Co4Ge12Ho7In (P4/m) | r2SCAN | electric field gradient (EFG) Vzz at cobalt nuclei: 3.42 ×10²¹ V/m² | ηQ(Co): 0.39 | abs(CQ) for Co: 34.8 MHz | Co NQR frequency ν_NQR (highest line): 7.34 MHz | electric field gradient (EFG) Vzz at indium nuclei: -10.6 ×10²¹ V/m² | ηQ(In): 0.00
Sc4ZnZr (P4/mmm) | r2SCAN (remark: metallic, and in good metals electrons carry most of the heat) | κel at 300 K from the Wiedemann–Franz relation: 8.5 W/(m K) | B/G ratio: 1.65 | vl: 5.35 km s⁻¹ | shear-wave speed cs: 3.10 km s⁻¹ | average sound speed v_avg: 3.44 km s⁻¹ | Debye temperature: 362 K | theoretical minimum κL: 0.80 W/(m K)
BiCo4O8 (C2/m) | r2SCAN+U shifted to the HSE06 gap | calculated E_onset − Eg: 0.49 eV | direct optical absorption onset E_onset at 10 μm⁻¹: 2.50 eV | linear absorption coefficient (direct transitions, 589 nm): 0.33 per μm | theoretical maximum power conversion efficiency of a 0.5 μm thick solar cell from direct absorption: 14.2 %
In2MgN2 (R-3m) | HSE06 | calculated minimum direct band gap: 1.12 eV | calculated electronic band gap Eg with SOC included: 1.05 eV
hematophanite-type BrFe3O8Pb4 | r2SCAN+U | average electron effective mass: 1.90 m_0
CsLi2AcBi2 (P-3m1) | r2SCAN shifted to the HSE06 gap with spin–orbit coupling | static refractive index n(0): 3.25 | high-frequency dielectric constant ε∞: 10.5 | real part of the complex refractive index at 589 nm: 3.18 | optical anisotropy Δn in the long-wavelength limit: 0.101 | 589 nm birefringence: 0.070 | direct optical absorption onset E_onset at 1 μm⁻¹: 0.91 eV
C6H16Ag2Br4N2 (P21/c) | r2SCAN+rVV10 | Ag 4d orbital occupancy per atom: 9.9 | Ag 4d-band center vs. VBM (occupied states): -2.21 eV | C 2p orbital occupancy per atom: 2.9 | C 2p-band center vs. VBM (occupied states): -5.66 eV | N 2p orbital occupancy per atom: 3.5 | N 2p-band center vs. VBM (occupied states): -8.34 eV
Cr2In2S6Ti (C2/m) | r2SCAN | effective electron mass in the b direction: 1.9 m_0 | electron effective mass at 2° from [101]: 2.6 m_0 | electron effective mass at 16° from [10−1]: 5.3 m_0
Ti4V3 (P21/m) | r2SCAN | Ti-3d N(EF) per eV per Ti atom: 0.80 | V-3d N(EF) per eV per V atom: 0.58
AgLaSrTe3 (C2/m) | HSE06 | calculated minimum direct band gap: 1.30 eV | calculated electronic band gap Eg with SOC included: 1.07 eV | calculated lowest direct bandgap including spin-orbit interaction: 1.22 eV
Cu2MnNi9 (P4/mmm) | r2SCAN | logarithmic volume derivative of the magnetic moment: 0.81 | bulk modulus (K): 198 GPa
YFeSi3 (I4mm) | r2SCAN | unscreened free-carrier plasma energy ħω_p: 3.67 eV | minimum unscreened plasma energy over polarizations: 3.32 eV | lowest plasmon excitation energy: 17.95 eV | total solar absorptance of an opaque surface: 45 % | VLT (10 nm film): 18 % | width of the energy range where the principal components of Re ε differ in sign: 0.00 eV
Br12Ca5Ge (C2/m) | r2SCAN+rVV10 | in-plane electron mass: 1.7 m_0 | electron DOS effective mass: 2.1 m_0 | conduction-band effective DOS at 300 K: 7.5e+19 cm⁻³ | energy separation between the two lowest conduction bands: 0.29 eV | hole effective mass mh*: 5.4 m_0 | in-plane hole effective mass: 4.3 m_0
Mg8Ni2Pt (C2/m) | r2SCAN | single-crystal elastic constant C11: 61.3 GPa | single-crystal elastic constant C12: 34.8 GPa | single-crystal elastic constant C13: 47.6 GPa | single-crystal elastic constant C22: 107 GPa | single-crystal elastic constant C23: 53.0 GPa | single-crystal elastic constant C33: 117 GPa
Zr7As2P2 (Imm2) | r2SCAN | E_f: -1.19 eV per atom
RhS4Ti2 (C2/m) | r2SCAN | average interband contribution to Im(ε) in the 800–2500 nm range: 29
C14H12AgN3O5 (P-1) | r2SCAN+rVV10 | minimum C–H interatomic distance: 1.08 Å | minimum O–N interatomic distance: 1.24 Å | minimum C–N interatomic distance: 1.32 Å | minimum C–O interatomic distance: 1.34 Å | C–C nearest-neighbor distance: 1.36 Å | minimum Ag–O interatomic distance: 2.19 Å
C2H8N6O2 (Pna21) | HSE06 | calculated electronic band gap: 6.75 eV
CrSO4·5H2O (P-1) | r2SCAN+U+rVV10 | spin splitting between the valence band edges: 3.25 eV | conduction band edge splitting ΔEc between spin channels: 0.33 eV
BeGe2O7Sr2 (P-421m) | r2SCAN | energy above the convex hull: 0.0 meV/atom | cohesive energy per atom: 5.53 eV per atom | ρ: 4.56 g cm⁻³
CaYb2O4 (Pnma) | r2SCAN | average electron effective mass: 27.00 m_0
Cs2AgBr3Cl (Amm2) | r2SCAN+rVV10 | volume: 40.3 Å3/atom
Ag2Ba3Zn4 (C2/m) | r2SCAN | volume: 28.7 Å3/atom
MoO8P2 (P-3m1) | r2SCAN+rVV10 shifted to the HSE06 gap | static refractive index n(0): 2.32 | high-frequency dielectric constant ε∞: 5.38 | real part of the complex refractive index at 589 nm: 2.68 | optical anisotropy Δn in the long-wavelength limit: 0.052 | 589 nm birefringence: 0.151 | direct optical absorption onset E_onset at 1 μm⁻¹: 2.24 eV